Computed values

AlS (R-3m) was studied in rev-vdW-DF2, where its computed smallest direct gap equals 2.524 eV.